Crystal	Space group	Case	Method	Substitutional energy [eV]
AgCd2InS4	#8	S-site Bi (Bi_S) (next to 1 Ag, 1 Cd and 2 In), 1 out of 16	PBEsol	2.01